DFT results

HSE run on CdPo (cadmium polonide) [F-43m, cubic] finished: theoretical largest energy gap near the Fermi level = 0.209 eV, theoretical energy gap between occupied and unoccupied states = 0.209 eV
GGA-PBEsol run on Sc3CoAu2 [P4/mmm, tetragonal] finished: E_form = -0.66 eV atom⁻¹
MS-PBEl run on h-ditungsten trinitride finished: density of states N(E) averaged over approximately EF ± 0.4 eV = 0.368 states/eV per atom
HSE run on ZrGeO4 [I41/a], Pb substituting for Ge, 1 in 4 finished: theoretical largest energy gap near the Fermi level = 4.409 eV, theoretical energy gap between occupied and unoccupied states = 4.409 eV
r2SCAN+rVV10 run on Y2OS2 (001) [P21/c, monoclinic], 10.1 Å film finished: surface energy = 1.05 J m⁻²
r2SCAN+SOC run on La2HfRh4Ge3 [P-4m2, tetragonal], point defect V_Rh⁰ (site 1 of 3), 30-atom cell, from the pure elements (remark: doubtful: it includes the strain energy of another functional's geometry) finished: defect formation enthalpy ΔHf = 2.07 eV
GGA-PBEsol run on SrEu2Ag6Si6 [Fmmm] finished: E_form = -0.42 eV atom⁻¹
HSE run on Ba2Pt3PdGe4 [P-4m2, tetragonal], point defect V_Pt⁰ (4-fold site), 30-atom cell, from the pure elements (remark: doubtful: it includes the strain energy of another functional's geometry) finished: defect formation enthalpy ΔHf = 1.88 eV
SG4 run on ScAs (scandium arsenide) [P63/mmc, hexagonal], point defect Mg_Sc, 1 in 16 finished: density of states N(E) averaged over approximately EF ± 0.4 eV = 0.193 states/eV per atom
HSE run on Ga2AlN2As (100) [Imm2, orthorhombic], 5.1 Å film finished: density of states N(E) averaged over approximately EF ± 0.2 eV = 0.073 states/eV per atom
HSE run on chalcopyrite BeSiP2 finished: c44 = 92.93 GPa, Poisson's ratio (Hill) = 0.198, isotropic aggregate VP = 9.068 km s⁻¹, transverse acoustic velocity vT in polycrystalline form = 5.567 km s⁻¹, Debye temperature from elastic wave velocities = 717.5 K
MACE-MPA-0 (machine-learned potential) run on ZnSnSb2 (zinc tin antimonide) [I-42d, tetragonal], point defect In_Sn, 1 in 8 finished: substitution energy E_sub = -0.08 eV
r²SCAN run on Pd7Ni [Fm-3m, cubic], point defect H_i⁰, 32-atom cell (remark: doubtful) finished: total spin moment ms of the cell = 12.98 μ_B
rVV10 run on BaIrCu [C2/m], (100) surface, 10.6 Å film finished: theoretical bandgap = 0.00 eV
LDA run on SiN2 [Pa-3, cubic], point defect Pt_Si, 1 in 8 (remark: doubtful: it includes the strain energy of another functional's geometry) finished: substitution energy E_sub = 4.36 eV
optB88-vdW run on Ca3Ag2Al9 [C2/m, monoclinic], point defect N_i⁰, 28-atom cell, from the pure elements (remark: doubtful: it includes the strain energy of another functional's geometry) finished: defect formation enthalpy ΔHf = -1.41 eV
PET-OMat-S (machine-learned potential) run on CaIn2PbBr6 [R3, rhombohedral], point defect V_Br⁰ (site 1 of 2), 30-atom cell, from the pure elements finished: defect formation enthalpy ΔHf = 2.93 eV
r²SCAN run on Sc2GeN [R-3m, rhombohedral], point defect V_Sc⁰, 28-atom cell finished: average outward relaxation of the first-neighbor shell around the defect = 0.175 Å, max. displacement of host atoms = 0.208 Å
MACE-MPA-0 (machine-learned potential) run on RuNi2Al3 [P-3m1], neutral Ni vacancy, 36-atom cell, from the pure elements finished: defect formation enthalpy ΔHf = 1.27 eV
r2SCAN+rVV10 run on CrIr3 [Pm-3m, cubic] finished: theoretical bandgap = 0.00 eV
DD-RSH-CAM run on RbKSr2I6 [R3], Te substituting for I (site 1 of 2), 1 in 18 (remark: doubtful) finished: theoretical largest energy gap near the Fermi level = 3.001 eV
r²SCAN run on Cs2AgAuBr6 [I4/mmm, tetragonal] finished: average electron effective mass = 0.32 m_0
GGA-PBEsol run on Sc4Ru3Fe (100) [I4/mmm, tetragonal], 6.7 Å film finished: theoretical bandgap = 0.00 eV
r²SCAN run on LuYO4, slab cut parallel to the (010) plane, about 7 Å thick (on the ordered crystal's own axes) finished: E_vac − E_VBM = 4.44 eV
r²SCAN run on KNaCu2Te2 [P-3m1], (11-20) surface, 6.6 Å film finished: surface energy = 0.43 J m⁻²
MS-PBEl run on CaMgLa4Se6 [P2/m, monoclinic] finished: density of states N(E) averaged over approximately EF ± 0.4 eV = 0.369 states/eV per atom
HSE run on GeSiS3 [P21/c] finished: theoretical bandgap = 2.91 eV
GGA-PBEsol run on LaPdNi4 [Cmmm, orthorhombic], point defect V_Ni⁰ (8-fold site), 36-atom cell finished: density of states N(E) averaged over approximately EF ± 0.4 eV = 1.225 states/eV per atom, spin polarization ratio near the Fermi energy = -23.07 %, total spin moment ms of the cell = 5.77 μ_B, max. atomic spin moment ms = 0.321 μ_B
PBEsol+DMFT run on Co2NiCuAl4 [Pmm2, orthorhombic], point defect Rh_Co (site 1 of 2), 1 in 8 finished: largest screened d-shell local moment in the paramagnetic phase = 0.174 μ_B, largest instantaneous d-shell magnetic moment = 1.339 μ_B
rVV10 run on Si2Te2I [P-1, triclinic], point defect P_Si (next to 1 Si and 3 Te), 1 in 12 finished: total spin moment ms of the cell = 1 μ_B, max. atomic spin moment ms = 0.191 μ_B
PET-MAD-S 1.6 (machine-learned potential) run on Zr3TaSe8 [C2/m, monoclinic], two-dimensional (2D) nanosheet, 1 layer (remark: doubtful: it includes the strain energy of another functional's geometry) finished: E_form = -1.38 eV atom⁻¹
HSE run on K4InBr5 (001) [I4/m, tetragonal], 6.5 Å film finished: electron affinity χ = 1.09 eV